First-principles data

formula	symmetry	functional	remark	result
vanadium diphosphide (VP$_{2}$)	C2/m, No. 12	r2SCAN meta-GGA	-	mean Bader charge (V) 1.23 e; mean Bader charge (P) -0.61 e
RaICl	Pnma, No. 62	r²SCAN+rVV10	-	volume 36.7 Å³/atom
PuOBr$_{2}$	Immm, No. 71	HSE06 hybrid DFT	-	computed band gap 2.15 eV
Nb4AlC2S	P-6m2	r2SCAN meta-GGA	-	resistivity times mean free path along worst axis 87.6 ×10⁻¹⁶ Ω m²
AuSbSe	Pmn21	r²SCAN+rVV10	-	plasma frequency 2.82 eV; rms Fermi velocity 6.44 ×10⁵ m/s; resistivity times mean free path 41.3 ×10⁻¹⁶ Ω m²; lowest plasma frequency 2.36 eV; highest plasma frequency 3.09 eV; resistivity times mean free path along best axis 37.4 ×10⁻¹⁶ Ω m²
Y$_{2}$ErLi$_{3}$Te$_{6}$	C2/m, No. 12	r²SCAN+rVV10 shifted to the HSE06 gap	-	refractive index at long wavelengths 2.75; electronic permittivity 7.54; refractive index at 589 nm 3.11; birefringence at long wavelengths 0.122; birefringence at 589 nm 0.239; onset of direct absorption at 1 per μm 2.82 eV
La$_{2}$C	Cmce, No. 64	r²SCAN+rVV10	elastically unstable	elastic constant (C11) 89.7 GPa; elastic constant (C12) 35.5 GPa; elastic constant (C13) 8.9 GPa; elastic constant (C22) 87.2 GPa; elastic constant (C23) 14.7 GPa; elastic constant (C33) 55.2 GPa
ZnRu$_{4}$Y$_{5}$	P4/mmm, No. 123	r2SCAN meta-GGA	-	elastic constant (C11) 185 GPa; elastic constant (C12) 62.2 GPa; elastic constant (C13) 64.1 GPa; elastic constant (C33) 148 GPa; elastic constant (C44) 37.2 GPa; elastic constant (C66) 37.2 GPa
TlMgF3	Pm-3m	r2SCAN meta-GGA	-	electron effective mass 0.44 m_e
AlGa$_{2}$Zr$_{6}$	P$\bar{6}$2m, No. 189	r2SCAN meta-GGA	-	volume 21.0 Å³/atom
Pd3Tl2S2	R-3m	r2SCAN meta-GGA	metallic, and in good metals electrons carry most of the heat	electronic thermal conductivity by Wiedemann Franz at 300 K 11 W/(m K); bulk over shear modulus 3.56; longitudinal sound speed 3.00 km/s; transverse sound speed 1.36 km/s; mean sound speed 1.53 km/s; Debye temperature 167 K; minimum lattice thermal conductivity 0.43 W/(m K)
ordered Zr$_{0.25}$Ti$_{0.75}$	Cmcm, No. 63	r2SCAN meta-GGA	-	mean interband ε2 from 800 to 2500 nm 45
PuPbLi$_{2}$Se$_{4}$	P2/m, No. 10	r2SCAN meta-GGA	-	energy above hull 42 meV/atom; cohesive energy 3.70 eV/atom; density 6.58 g/cm³; formation energy with spin-orbit coupling -1.263 eV/atom
Al$_{2}$PtPd$_{8}$	C2/m, No. 12	r2SCAN meta-GGA	-	computed band gap with spin-orbit coupling 0.00 eV
Al$_{3}$Ir$_{2}$NiHf$_{3}$	P$\bar{6}$2m, No. 189	r2SCAN meta-GGA	-	shear modulus 79.6 GPa; Young's modulus 208 GPa; Poisson ratio 0.30; density 11.9 g/cm³; hydrostatic bulk modulus 175 GPa; universal anisotropy index 1.2
CsPb2MnCl8	P-1	r²SCAN+U+rVV10	-	formation energy -1.50 eV/atom
HgCdGeSe4	I-4	r²SCAN+rVV10	-	energy above hull 0.0 meV/atom; cohesive energy 2.84 eV/atom; density 6.30 g/cm³; formation energy with spin-orbit coupling -0.421 eV/atom
LiV2O2F3	Cc	r²SCAN+U shifted to the HSE06 gap	-	computed onset above band gap 0.07 eV; onset of direct absorption at 10 per μm 2.84 eV; direct absorption at 589 nm 0.00 per μm; efficiency of an ideal solar cell 0.5 μm thick by direct absorption 8.5 %
MnLuLiO$_{3}$	Cmcm, No. 63	r²SCAN+U	-	computed least direct gap 2.12 eV
KPdCl2F	P4/mmm	r²SCAN shifted to the HSE06 gap	-	refractive index at 589 nm (across c) 3.84; refractive index at 589 nm (along c) 2.56
Sr2PdAu	P21/m	r2SCAN meta-GGA	-	field gradient Vzz (Pd) 4.77 ×10²¹ V/m²; field gradient's asymmetry (Pd) 0.57; quadrupole coupling size (Pd) 76.1 MHz; highest NQR line (Pd) 21.6 MHz
Tl$_{5}$Sm$_{3}$	Cmcm, No. 63	r2SCAN meta-GGA	-	resistivity times mean free path along worst axis 30.1 ×10⁻¹⁶ Ω m²
Co$_{2}$P$_{5}$O$_{16}$	P2/c, No. 13	r²SCAN+U	-	mean Bader basin volume (Co) 6.9 Å³; mean Bader basin volume (P) 2.8 Å³; mean Bader basin volume (O) 15.0 Å³
Mn$_{3}$Ge$_{5}$	P$\bar{4}$n2, No. 118	r2SCAN meta-GGA	-	mean Bader basin volume (Mn) 11.6 Å³; mean Bader basin volume (Ge) 17.1 Å³
SrMn2(PO4)2	R-3	r²SCAN+U	-	mean Bader basin volume (Sr) 17.3 Å³; mean Bader basin volume (Mn) 9.6 Å³; mean Bader basin volume (P) 2.8 Å³; mean Bader basin volume (O) 13.8 Å³
SnAl$_{2}$Y$_{2}$	Cmmm, No. 65	r2SCAN meta-GGA	-	bulk modulus 68 GPa
InZnV$_{4}$C$_{2}$	P$\bar{6}$m2, No. 187	r2SCAN meta-GGA	-	reflectance (450 nm) 51 %; reflectance (550 nm) 52 %; reflectance (633 nm) 54 %; reflectance (650 nm) 52 %
NpIn$_{2}$NaCl$_{6}$	C2/m, No. 12	r²SCAN+rVV10 shifted to the HSE06 gap	-	refractive index at long wavelengths 1.88; electronic permittivity 3.54; refractive index at 589 nm 1.93; birefringence at long wavelengths 0.013; birefringence at 589 nm 0.018; Abbe number 22
Ir$_{7}$Hf$_{4}$Ge$_{6}$	Im$\bar{3}$m, No. 229	r2SCAN meta-GGA	-	electrons per atom (filled shells, Hf 5d) 3.0; band centre from the Fermi level (filled shells, Hf 5d) -4.02 eV; electrons per atom (filled shells, Ir 5d) 8.0; band centre from the Fermi level (filled shells, Ir 5d) -4.02 eV; electrons per atom (filled shells, Ge 4s) 1.3; band centre from the Fermi level (filled shells, Ge 4s) -10.56 eV
Nb6InSi	Pm-3	r2SCAN meta-GGA	-	mean Bader charge (Nb) 0.33 e; mean Bader charge (In) -0.83 e; mean Bader charge (Si) -1.18 e
AuPd$_{6}$Mn	P4/mmm, No. 123	r2SCAN meta-GGA	-	states at the Fermi level per eV per atom of its element (Mn 3d) 0.15; states at the Fermi level per eV per atom of its element (Pd 4d) 0.95; states at the Fermi level per eV per atom of its element (Au 5d) 0.20
Gd3BiO7	Cmcm	r2SCAN meta-GGA	-	sizes of spin moments (with spin-orbit coupling, Gd) 6.82 μB